- Pt_3 cluster supported on bare rutile TiO2(110), lowest form found, unreacted with the surface: rev-vdW-DF2 (remark: the same calculation in r2SCAN+rVV10 missed its lab check; the program warned about an electronic state; depends on the slab's thickness) cohesive energy per atom of the adsorbed cluster, including its bonding to the surface, vs. free atoms (positive = bound) 3.81 eV
- a 5-atom Nb cluster on monolayer 1T-HfS2, lowest form found, unreacted with the surface: DFT-PBEsol (remark: the same calculation in r2SCAN+rVV10 missed its lab check; the program warned about an electronic state) cohesive energy per atom of the adsorbed cluster, including its bonding to the surface, vs. free atoms (positive = bound) 6.04 eV
- supported Pt_6 cluster on a single layer of MoTe2, lowest form found, unreacted with the surface: rev-vdW-DF2 (remark: the same calculation in r2SCAN+rVV10 missed its lab check; rests on an intact structure that is metastable against reacting with the surface; the program warned about an electronic state) cohesive energy per atom of the adsorbed cluster, including its bonding to the surface, vs. free atoms (positive = bound) 4.14 eV
- 2-atom niobium cluster on the (111) surface of silver, lowest form found, unreacted with the surface: DFT-PBEsol (remark: the same calculation in r2SCAN+rVV10 missed its lab check; the program warned about an electronic state) cohesive energy per atom of the adsorbed cluster, including its bonding to the surface, vs. free atoms (positive = bound) 4.95 eV
- Nb_2/hydroxylated α-Al2O3(0001) with 15.3 μ-OH per nm², lowest form found, unreacted with the surface: rev-vdW-DF2 (remark: the same calculation in r2SCAN+rVV10 missed its lab check; may include a change of the surface itself; rests on an intact structure that is metastable against reacting with the surface; the program warned about an electronic state) cohesive energy per atom of the adsorbed cluster, including its bonding to the surface, vs. free atoms (positive = bound) 3.46 eV
- Bi_2 on clean Ge(100)-p(2×2) with buckled dimers, lowest form found, unreacted with the surface: HSE06+D3(BJ)//r2SCAN+rVV10 (remark: the same calculation in r2SCAN+rVV10 missed its lab check) cohesive energy per atom of the adsorbed cluster, including its bonding to the surface, vs. free atoms (positive = bound) 3.14 eV
- 5-atom Sb cluster on TiN(111) terminated by a complete F layer at the positions of the next N layer, lowest form found, unreacted with the surface: DFT-PBEsol (remark: the same calculation in r2SCAN+rVV10 missed its lab check; an idealized termination) cohesive energy per atom of the adsorbed cluster, including its bonding to the surface, vs. free atoms (positive = bound) 2.48 eV, ΔE of fission into supported clusters of size 3 and 2 2.66 eV
- niobium cluster (n = 4) on a bare GaN(10-10) substrate, lowest form found, unreacted with the surface: rev-vdW-DF2 (remark: the same calculation in r2SCAN+rVV10 missed its lab check; the program warned about an electronic state; the flat form isn't level) cohesive energy per atom of the adsorbed cluster, including its bonding to the surface, vs. free atoms (positive = bound) 5.85 eV
- Sn3 cluster on freestanding monolayer MoS2 with one in 16 top S atoms missing, lowest form found, unreacted with the surface: rev-vdW-DF2 (remark: the same calculation in r2SCAN+rVV10 missed its lab check; the program warned about an electronic state; the flat form isn't level) cohesive energy per atom of the adsorbed cluster, including its bonding to the surface, vs. free atoms (positive = bound) 2.90 eV
- niobium cluster (n = 4) on a bare MgO(100) substrate, lowest form found, unreacted with the surface: DFT-PBEsol (remark: the same calculation in r2SCAN+rVV10 missed its lab check; the program warned about an electronic state) cohesive energy per atom of the adsorbed cluster, including its bonding to the surface, vs. free atoms (positive = bound) 5.00 eV